Within a mean-field microkinetic model on optB88-vdW//rev-vdW-DF2 (worse than guessing on published processes), thermal ALD of Ru on Ru(10-11) from Ru(dmbd)(CO)3, then NH3 (doses: 10 Pa for 2 s then 100 Pa for 10 s, with 5 s purges, dmbd: 2,3-dimethylbutadiene) (remark: this model missed its lab check; the precursor already loosens a ligand as it lands; the model has no sink for the precursor's carbon, so any that stays limits growth; self-limited growth) is found to have a net Ru growth per cycle at 400 °C of 2.6 atoms/nm².